rVV10 run on SrPdZnGe2 (I-4m2) finished: density of states within about 0.4 eV of the Fermi energy = 0.342 states/eV per atom